Calculated properties

Task: estimate the PBEsol result for Pb3Sn in #59.
Answer: DOS near E_F (about ±0.2 eV) 0.239 states/eV per atom

Q: What does MS2 give for WV2CrN4 in #187?
A: The DOS near E_F (about ±0.2 eV) is 0.536 states/eV per atom.

Q: What does PBEsol give for Au4Pd3Ti2 in #12?
A: The DOS near E_F (about ±0.2 eV) is 0.434 states/eV per atom.

Q: What does HSE06 give for Hf2TaB6 in P6/mmm?
A: The DOS near E_F (about ±0.2 eV) is 0.151 states/eV per atom.

Q: What does WC give for Mo3Pd5 in Pmm2?
A: The DOS near E_F (about ±0.2 eV) is 0.799 states/eV per atom.

Task: estimate the r2SCAN result for Ni2Sr2As2N in #12 (+2% strain along the [001] axis, no transverse cell relaxation).
Answer: DOS near E_F (about ±0.2 eV) 0.589 states/eV per atom, E_strain 2.904 meV per atom and uniaxial stress (+ tensile, − compressive) 2.347 GPa

Q: What does LAK give for VRuFeIn in F-43m (on the lattice of TaRuFeIn) (remark: doubtful: the cells may be in different spin or electronic states, so their differences needn't come from the stated change)?
A: The DOS near E_F (about ±0.2 eV) is 0.912 states/eV per atom.

Q: What does r²SCAN+rVV10 give for Co4Pd3Ni3 in P3m1?
A: The DOS near E_F (about ±0.2 eV) is 0.997 states/eV per atom, the spin polarization near E_F is -71.14 % and the largest local spin magnetic moment μ_spin is 2.125 μ_B.

Task: estimate the r2SCAN result for WGe2 in #139 ((110)-plane biaxial strain: -1.2%).
Answer: DOS near E_F (about ±0.2 eV) 0.184 states/eV per atom, average band velocity magnitude at E_F 4.735 10⁵ m/s, E_strain 6.635 meV per atom and average in-plane stress (σ_xx + σ_yy)/2 (tensile > 0) -6.171 GPa

Q: What does HSE06 give for In3Pd2Y3 in #189 ((0001)-plane biaxial strain: -0.8%)?
A: The DOS near E_F (about ±0.2 eV) is 0.493 states/eV per atom, the E_strain is 0.979 meV per atom and the average in-plane stress (σ_xx + σ_yy)/2 (tensile > 0) is -1.050 GPa.

Task: estimate the BEEF-vdW result for TaRuCuPt in Pmmm.
Answer: DOS near E_F (about ±0.2 eV) 0.212 states/eV per atom and average band velocity magnitude at E_F 4.692 10⁵ m/s

Task: estimate the r2SCAN result for Cu2MgCa2 in #71.
Answer: DOS near E_F (about ±0.2 eV) 0.567 states/eV per atom, G_H 18.85 GPa, E_VRH 49.21 GPa, Poisson's ratio (Hill) 0.305, longitudinal sound velocity v_l (polycrystalline) 4.477 km/s and polycrystalline transverse sound velocity 2.370 km/s

Task: estimate the WC result for Zn4Ba3Ge2 in #12.
Answer: DOS near E_F (about ±0.2 eV) 0.625 states/eV per atom

Q: What does HSE06 give for AlPb2Mn5 in #139 (remark: doubtful: it relaxed to a cell whose proportions differ from the given one's by over 8%)?
A: The DOS near E_F (about ±0.2 eV) is 0.395 states/eV per atom, the spin polarization near E_F is -23.99 %, the G_H is 15.35 GPa, the E_VRH is 40.78 GPa, the single-crystal elastic constant C11 is 110.3 GPa and the single-crystal elastic constant C12 is 19.66 GPa.

Q: What does HSE06 give for NiCoHf2Si4 in #6 (same cell size and shape as Ti2CoNiSi4)?
A: The DOS near E_F (about ±0.2 eV) is 0.242 states/eV per atom.

Task: estimate the r2SCAN result for Ga5Fe2Ba in #71.
Answer: DOS near E_F (about ±0.2 eV) 0.511 states/eV per atom, spin polarization near E_F -42.14 % and largest local spin magnetic moment μ_spin 2.405 μ_B

Q: What does r²SCAN+rVV10 give for ZnNi2Co in #123 (remark: doubtful: it relaxed to a cell whose proportions differ from the given one's by over 8%)?
A: The DOS near E_F (about ±0.2 eV) is 0.749 states/eV per atom, the average band velocity magnitude at E_F is 2.874 10⁵ m/s, the spin polarization near E_F is -65.20 %, the G_H is 70.35 GPa, the E_VRH is 187.9 GPa and the single-crystal elastic constant C11 is 265.4 GPa.

Q: What does PBEsol give for GaCu3Ti2 in #65?
A: The DOS near E_F (about ±0.2 eV) is 1.026 states/eV per atom, the spin polarization near E_F is 14.72 %, the G_H is 39.88 GPa, the E_VRH is 109.0 GPa, the largest local spin magnetic moment μ_spin is 0.600 μ_B and the Poisson's ratio (Hill) is 0.366.

Q: What does r2SCAN give for Ta4Ti in #69?
A: The DOS near E_F (about ±0.2 eV) is 1.471 states/eV per atom.

Q: What does PBEsol+SOC give for cubic Laves phase Rh2Eu ((001)-plane biaxial strain: -1.2%)?
A: The DOS near E_F (about ±0.2 eV) is 2.427 states/eV per atom, the largest local spin magnetic moment μ_spin is 6.360 μ_B and the maximum absolute local orbital moment is 0.642 μ_B.

Task: estimate the PBEsol result for Ru3Ir in #221.
Answer: DOS near E_F (about ±0.2 eV) 0.909 states/eV per atom and average band velocity magnitude at E_F 6.407 10⁵ m/s

Q: What does HSE06 give for IrCr in #123?
A: The DOS near E_F (about ±0.2 eV) is 0.428 states/eV per atom and the average band velocity magnitude at E_F is 7.897 10⁵ m/s.

Task: estimate the SCAN+rVV10 result for AlNb4 in #69 (uniaxial strain ∥ [001]: -1.5%).
Answer: DOS near E_F (about ±0.2 eV) 0.938 states/eV per atom

Q: What does r2SCAN give for Mn2Se3 in #167?
A: The DOS near E_F (about ±0.2 eV) is 0.645 states/eV per atom and the largest local spin magnetic moment μ_spin is 3.809 μ_B.